We ran a dielectric-dependent hybrid + spin-orbit coupling on the KNbO₃/PbHfO₃ heterojunction, strained to KNbO₃ (001) and found that its hole barrier from the first layer into the second is -0.704 eV, its calculated first layer's gap is 2.889 eV and its calculated second layer's gap is 3.058 eV.